Calculated properties

formula	space group	system	functional	calculated widest gap near the Fermi level [eV]	calculated gap between filled and empty levels [eV]
AlBN2	P3m1	neutral B-on-Al antisite (site 2 of 2), -2% biaxial strain in the (0001) plane of the ordered structure, 32-atom supercell	DFT-PBEsol	3.472	3.472
Mo2SSe3	P3m1	-	vdW-DF-cx	0.641	0.641